adsorbate-free Cu(111), N atom (bonded to 2 H and N, and to Cu of the surface) of intact adsorbed tBuNHNH2, θ = 1.14 nm⁻² by r2SCAN+rVV10 => interatomic distance between bonded N and H atoms 1.02 Å, bond distance R(N–N) 1.45 Å, interatomic distance of the N-Cu bond (adsorbate to substrate) 2.11 Å, height z (z = 0 at the top heavy atom of the adsorbate-free surface) 2.1 Å
adsorbate-free Ir(111), band of the bend of IrH bonded to 9 Ir (the lower in wavenumber of 2 such; one mode per cell) at the reacting site before the step Me* + H* → CH4 (earlier: CH4 dissociates at a bond to H), 1.0 nm² per periodic cell by rev-vdW-DF2 (remark: not checked against measurements) => infrared intensity I<sub>⊥</sub> (per cell, field perpendicular to the surface plane) 0.0 km/mol
cleavage of the NbF<sub>2</sub>Cl<sub>2</sub>–Cl bond in gas-phase NbF<sub>2</sub>Cl<sub>3</sub> by CCSD(T)//ωB97X-D3(BJ) (remark: not checked against measurements; some of this molecule's thresholds have a large triples correction) => 0 K bond dissociation energy 3.24 eV
rhombohedral MoS<sub>2</sub>, Au in an interstitial position (Au<sub>i</sub>), chemical potentials referenced to the elemental phases by rev-vdW-DF2 with HSE06 band edges (remark: a lower state may be missing; not checked against measurements) => defect formation energy E^f for a mid-gap Fermi level 2.74 eV, defect charge state q (E<sub>F</sub> at midgap) 1 e
SiO2 on 4H-SiC(11-20), Si atom (bonded to 3 O at 1.59 to 1.63 Å and 1 Si at 2.39 Å; 1.1 Å from the defect's centre; 4.2 Å into the amorphous SiO2 from the interface) at an O vacancy (charge 0; 3.1 Å into the amorphous SiO2 from the interface) in a stack by HSE06 ΔSCF (remark: atoms' shifts narrowly missed their lab check; one small model of the interface; the frozen core made Si's shifts 12% too large in test molecules) => E<sub>B</sub>(Si 2p, with defect) − E<sub>B</sub>(Si 2p, same atom without defect) -0.65 eV
AlN(10-10) surface with one OH on every surface Al atom and one H on every surface N atom, etch step *Al + *NH2 + HCl(g) → *Al-Cl + NH3(g) (HCl turning NH2 into NH3; once the site has reacted with 1 HCl), A<sub>cell</sub> = 0.93 nm² by RPBE//r2SCAN+rVV10 (remark: not checked against measurements; a barrierless path may exist; includes the relief of any strain from the step before; other bonds change too; the path doesn't form the gaseous product; the surface is metastable, as it has a lower form) => activation energy of the reverse reaction starting from the adsorbed products 3.12 eV
non-crystalline Ga<sub>2</sub>O<sub>3</sub>, Ga atom (bonded to 5 O at 1.84 to 2.11 Å), quenched sample no. 7, free of defects by r2SCAN with semicore states (remark: such values missed their lab check; a learned potential made the glass) => ⁷¹Ga quadrupole coupling C_Q (eQV_zz/h) -30.8 MHz
one Co atom on free-standing pristine monolayer 1T-ZrS2 by r2SCAN+rVV10 (remark: not checked against measurements; assumes that the spin changes freely) => barrier to cross the sheet from its most stable binding site 2.31 eV
InP, B dopant on a P site (BP), charge q = 0, 2S = 2 by HSE06 (partly with r2SCAN force constants) + T-matrix and Boltzmann transport (remark: the same calculation in r2SCAN missed its lab check; leaves out scattering by the defect's spin or reorientation; rough, as its electronic state depends on the k-points) => concentration of defects at which the phonon thermal conductivity at 300 K falls by 10% 1.5e+18 cm⁻³, concentration of defects at which the phonon thermal conductivity at 300 K falls by 50% 2.2e+19 cm⁻³
decomposition of MoF* to Mo* and F* on the (110) surface of Mo<sub>3</sub>Si, Si-terminated and precovered with 5.9 F per nm², slab cell with a surface area of 1.35 nm² by rev-vdW-DF2 (remark: this method missed its lab check on clean surfaces' barriers; the barrier may be too high, as the path starts above the reactants' lowest state; the layer rearranges into a higher form than its reference, and a lower one may exist) => change in apparent activation energy relative to the clean surface, both measured from the gas phase 0.78 eV
intact Ga–O bond close to the HfO<sub>2</sub>/GaN(0001) interface, 0.0 Å into the GaN from interface 1, the Ga face, (0001), of GaN against HfO2, total charge 0, reaction: among the atoms of Ga-O + H2, a step that breaks O-Hf, O-Hf, Hf-O, Hf-O, Hf-H, Hf-O, O-Hf and H-H and forms O-H, O-Hf, Hf-O, O-Hf, Hf-O, Hf-O, Hf-H and Hf-O by HISS (remark: one path at one site in one model; a more direct path may be much lower; may include a change elsewhere in the stack; the top is that of the reactants' approach, before the bond breaks; not checked against measurements) => barrier for the forward reaction 0.08 eV, reverse energy barrier 0.26 eV
Al (space group #225), P trapped at a vacancy, P coordinated by 12 Al, vacancy formation energy included, P from PH<sub>3</sub> releasing H<sub>2</sub> by r2SCAN+rVV10 on rescaled r2SCAN geometries (remark: not checked against measurements) => heat of solution without zero-point correction 0.51 eV, ΔE<sub>sol</sub> (with r2SCAN ZPE correction) 0.29 eV
the reaction Al(N(CH3)2)(EtCp)* → Al(N(CH3)2)* + (EtCp)* on Al/Ru-terminated RuAl(110) by RPBE//rev-vdW-DF2 (remark: this method puts whole depositions too far uphill; an adsorbate's ring lies on the surface, and has nearly left its metal) => energy of reaction with all species adsorbed separately -0.81 eV
4H-SiC (space group P63mc), Ga on Si's site next to interstitial H, on the quasi-cubic site of Si, net spin 1 μB at charge -1 and 0 μB at charge -2 by HISS (remark: one charge is never the lowest (negative U); the pair isn't bound at some charges; such barriers missed their lab check, and real ones can be far lower) => ΔE<sub>b</sub> for electron capture, q = -1 (classical, from potential energy curves along the configuration coordinate) 0.21 eV, electron capture barrier from Marcus theory (initial charge state -1) 0.25 eV, ΔE<sub>b</sub> for h⁺ capture (Marcus), initial charge state -2 0.33 eV
HfZrO<sub>4</sub> (space group #7), pair made of H in an interstitial position and a Sc dopant on a Hf site (H<sub>i</sub>–Sc<sub>Hf</sub>), polar orthorhombic phase, Hf and Zr in alternate (001) planes, charge -1, spin 1/2, about C1 symmetry, nucleus: O with 1 H at 1.00 Å, 1 Sc at 2.16 Å, 1 Zr at 2.24 Å and 1 Hf at 2.28 Å, 3.42 Å from the atom with the most spin by DD-PBE0 on HSE06 geometries (remark: this charge is never the stable one) => a<sub>iso</sub>(¹⁷O) -75.4 MHz, anisotropic part b of the ¹⁷O hyperfine interaction (A∥ = a<sub>iso</sub> + 2b) -9.87 MHz, oxygen-17 quadrupole coupling constant (QCC) -6.17 MHz, ∫(ρ↑ − ρ↓) dV over the atom's Voronoi cell 0.061 electrons
MgO, pair made of H in an interstitial position and a Ti dopant on a Mg site (H<sub>i</sub>–Ti<sub>Mg</sub>), most stable configuration of each charge state by HSE (remark: the supercell may bias an open shell's anisotropy; not checked against measurements) => lowest principal elastic dipole moment at charge 0 (positive sign: defect expands the lattice) 6.7 eV, intermediate principal elastic dipole component, charge 0 (sign convention: positive = expansive) 8.1 eV, maximum eigenvalue of the elastic dipole tensor P<sub>ij</sub> for q = 0 (positive = expansive) 10.1 eV
bare Ru(0001), band of the skeletal bend at C bonded to Ni and O (mixed with the skeletal bend at Ni bonded to three C and three Ru; 2 modes per cell) at the reacting site after the step Ni(CO)4 → Ni(CO)3* + CO*, 1.0 nm² cell by r2SCAN+rVV10 (remark: such values missed their lab check in r2SCAN+rVV10; the product may have lower forms) => harmonic wavenumber of the lowest mode in the band 364 cm⁻¹, ν̃_harm of the band's highest-wavenumber component 376 cm⁻¹
β-Si<sub>3</sub>N<sub>4</sub>, pair made of H in an interstitial position and a Si antisite on the N site (H<sub>i</sub>–Si<sub>N</sub>), nitrogen site having 3 silicon neighbours, mean distance 1.74 Å, excess of spin-up over spin-down worth 1 μB at charge -1 and 0 μB at charge -2, charge -1 relaxed to a metastable form by HSE (remark: one charge is never the lowest (negative U); the pair isn't bound at some charges; such values missed their lab check) => Franck–Condon shift d<sub>FC</sub> in charge state -1, from the geometry of charge state -2 1.07 eV, dimensionless Huang–Rhys coupling constant S for the defect relaxing in charge state -1 from its charge -2 geometry 25, effective mode energy in charge state -1, one-dimensional -1/-2 configuration coordinate 37 meV, Franck–Condon shift d<sub>FC</sub> in charge state -2, from the geometry of charge state -1 1.40 eV, dimensionless Huang–Rhys coupling constant S for the defect relaxing in charge state -2 from its charge -1 geometry 28, effective mode energy in charge state -2, one-dimensional -1/-2 configuration coordinate 45 meV
O interstitial near the interfaces of a HfO<sub>2</sub>/SiO<sub>2</sub>/Si(110) gate stack, 3.5 Å into the amorphous HfO2 from interface 3, the second interface of SiO2 with HfO2, bonded to 1 Hf + 1 Si at charge 0, bonded to 2 Hf + 1 Si at charge -2 by HSE (remark: one site in one model; the defect moves or rebonds away from this site) => total spin magnetic moment (q = 0) 0.00 Bohr magnetons, distance from the O atom to its nearest bonded neighbor, Si, in the 0 charge state 1.621 Å, atomic charge of O in the intrinsic atomic orbital basis, charge state 0 -0.83 e
monoclinic ZrO2 (space group P21/c), F on O's site next to Ga on Zr's site, charge +1, spin 1/2, on the O site with 3 Zr at a mean 2.09 Å, about C1 symmetry, nucleus: O with 1 Ga at 1.90 Å and 2 Zr at 2.10 to 2.15 Å, 2.67 Å from the atom with the most spin by r2SCAN on HSE06 geometries (remark: a lower, rearranged state exists) => oxygen-17 quadrupole coupling constant (QCC) -2.98 MHz, ∫(ρ↑ − ρ↓) dV over the atom's Voronoi cell 0.055 electrons
amorphous Si<sub>2</sub>N<sub>2</sub>O terminated with 1.7 NH<sub>2</sub>, 3.4 OH and 3.4 NH per nm², surface Si atom (bonded to O and N, and to 2 O of the adsorbate; 1.6 Å below the adsorbate-free surface's top heavy atom) beside reacted RuO4 (turned into H2NO4Ru (with NH2 from the slab, on Si)), θ = 0.85 nm⁻² by r2SCAN on r2SCAN+rVV10 geometries (remark: one small patch, and a learned potential made the glass; the surface is metastable, as it has a lower form; other products may be lower; less sure, as electrons probably drifted into a level that the hole pulls down) => QTAIM charge of Si in the presence of the core hole, including the hole's charge 3.30 e
fluorinated anatase TiO<sub>2</sub>(101) at 10.3 F/nm², reaction Ti* + 4 F* + 4 HI(g) → Ti vacancy + TiI4(g) + 4 HF(g) at a top Ti atom (originally bonded to 4 O and 2 F), 1.16 nm² slab cell by r2SCAN+rVV10 (remark: this method missed its lab check on which materials etch) => overall reaction energy, normalised to the number of atoms removed 4.76 eV
Si(111) slab with H atoms on the remaining surface sites, band of the symmetric Si-Cl stretch of Cl bonded to Si (mixed with the Si-Si stretch of SiH bonded to two Cl and Si; one mode per cell) at the reacting site after the step SiHCl3(g) → SiHCl2* + Cl* (at two neighbouring top atoms (bare Si and bare Si)), 1.2 nm² per periodic cell by GGA-PBEsol (remark: not checked against measurements; the product may have lower forms) => infrared intensity I<sub>⊥</sub> (per cell, field perpendicular to the surface plane) 27 km/mol
a-In–Ga–Zn–O with cation ratio In:Ga:Zn = 1:3:2, Ga atom (bonded to 5 O; 3.92 Å from the defect) at an O vacancy with one H 3.6 Å away (charge -1; as H on metal; the missing O was bonded to 1 Ga and 3 Zn; the metals nearest to the vacant site are Zn at 1.2 Å, Ga at 1.6 Å, Zn at 2.4 Å, Ga at 3.0 Å and Ga at 3.5 Å) by r²SCAN (remark: not checked against measurements; a learned potential made the glass; metals trap two of the electrons, and in HSE06 such forms are almost never as stable as charge +1; without the cell's charged background, about 0.2 eV higher per unit of positive charge; with the core hole its sign may differ) => initial-state Ga 1s core-level binding energy shift relative to the Ga average in the defect-free film -0.04 eV, defect-induced initial-state shift in the Ga 1s binding energy of the same atom 0.10 eV
(111) surface of germanium with every outermost atom terminated by a single hydrogen atom, etch step (*Ge)GeF3 + HCl(g) → *GeH + GeClF3(g) (HCl breaking the last Ge-Ge back bond; once the site has reacted with 2 HF), A<sub>cell</sub> = 1.25 nm² by r2SCAN+rVV10 (remark: its k-points omit Γ, so the gap may be too wide) => highest occupied orbital energy of the initial slab on the absolute vacuum scale -5.44 eV, E<sub>LUMO</sub> − E<sub>vac</sub> of the slab before reaction -3.98 eV
amorphous Ga-Zn-O with Ga:Zn = 5:1, metal atom (of those within 4 Å) whose 1s level changes most at interstitial H (charge +1) by LAK on r2SCAN geometries (remark: such values missed their lab check; a learned potential made the glass; some sites include a lasting rearrangement of the glass) => average absolute C_Q of ⁷¹Ga, 5 sites with 5 O neighbours 17.6 MHz
gaseous SiOI, name: iodooxosilicon by G0W0@ωB97X-D3(BJ)//ωB97X-D3(BJ) (remark: not checked against measurements) => binding energy of the occupied level numbered 7 from the HOMO, degenerate sets counted once 13.3 eV, binding energy of the occupied level numbered 8 from the HOMO, degenerate sets counted once 15.2 eV, binding energy of the occupied level numbered 9 from the HOMO, degenerate sets counted once 15.9 eV, binding energy of the occupied level numbered 10 from the HOMO, degenerate sets counted once 22.2 eV, binding energy of the occupied level numbered 11 from the HOMO, degenerate sets counted once 28.7 eV, binding energy of the occupied level numbered 12 from the HOMO, degenerate sets counted once 29.3 eV
H-terminated InN(0001), reaction Al(CH3)3(g) + H* → Al(CH3)2* + CH4(g) (exchange with a surface group; the molecule's C atom bonds to the surface group's H atom, and the rest of the molecule stays on the surface) at a surface In atom, 3/4 ML H, 1.30 nm² supercell by transition-state theory on r2SCAN+rVV10 (remark: not checked against measurements; a carrier lies partly on the slab's underside; the barrier may be largely the molecule's release from another site) => log10 of the number of barrier crossings per second per free site from the gas at 1 Torr, 400 °C -0.4, log10 of the number of barrier crossings per second per free site from the gas at 1 Torr, 550 °C -0.3, log10 of the number of barrier crossings per second per free site from the gas at 1 Torr, 700 °C -0.3, log10 of the rate constant in s⁻¹ from the adsorbed state at 400 °C 4.0, log10 of the rate constant in s⁻¹ from the adsorbed state at 550 °C 5.6, log10 of the rate constant in s⁻¹ from the adsorbed state at 700 °C 6.6
gaseous SnCl3(OAc), name: (acetato)trichlorotin by binary-encounter-Bethe (BEB) theory on G0W0 levels//ωB97X-D3(BJ) (remark: not checked against measurements) => total electron ionization cross section at 100 eV 19.9 Å², total electron ionization cross section at 200 eV 15.9 Å², total electron ionization cross section at 500 eV 9.31 Å², total electron ionization cross section at 1000 eV 5.64 Å²
CuAu-type InGaAs<sub>2</sub>, pair made of an As monovacancy and a Sn dopant on an In site (VAs–SnIn), In and Ga in alternate (001) planes (the real alloy is mostly random), charge 0, atom: In with 3 As at 2.71 to 2.93 Å, 1 Ga at 2.90 Å and 1 Sn at 3.23 Å, 1.8 Å from the defect by r²SCAN => In Bader charge q (ground state) 0.55 e, change in In Bader charge relative to the perfect crystal -0.16 e
surface reaction (CH<sub>3</sub>)<sub>3</sub>CNH<sub>2</sub>* → CH<sub>3</sub>C(CH<sub>2</sub>)(CH<sub>3</sub>)NH<sub>2</sub>* + H* on the (111) face of rhodium at an initial methylcyclopentadienyl (MeCp) coverage of 1.9 nm⁻², slab cell with a surface area of 1.57 nm² by harmonic transition-state theory on rev-vdW-DF2 (remark: this method missed its lab check on clean surfaces' barriers; any barrier to entering the layer is left out; may be too fast, as any rise to the separated fragments isn't counted) => log10 of the reactive sticking probability at 300 °C, assuming no blocking by the layer -0.7
surface-bound SiBr<sub>3</sub>I on (210)-oriented HfSi (silicon termination, axial lengths b < c < a) by r2SCAN+rVV10//rev-vdW-DF2 (remark: the same calculation in rev-vdW-DF2 missed its lab check on binding energies; an adsorbate has partly split; a pose with a barely broken bond is lower; some starts fell apart, so it may be short-lived) => harmonic ΔG<sub>ads</sub> at 200 °C, 10 Pa -1.11 eV, harmonic ΔG<sub>ads</sub> at 300 °C, 10 Pa -0.87 eV, harmonic ΔG<sub>ads</sub> at 400 °C, 10 Pa -0.63 eV